First-principles data

r2SCAN+rVV10 on rescaled r2SCAN geometries predicts that a N interstitial defect (N$_{i}$) in PtAl$_{2}$ [No. 225] (P_NH$_{3}$ = P_H$_{2}$ = 1 bar, solid solution only, compounds not considered) (remark: not checked against measurements; a lower, broken-up form of the interstitial isn't counted) has a log10 of the nitrogen solubility (atoms per host atom) at 100 °C of -22.2, a log10 of the nitrogen solubility (atoms per host atom) at 400 °C of -11.6 and a log10 of the nitrogen solubility (atoms per host atom) at 800 °C of -6.4.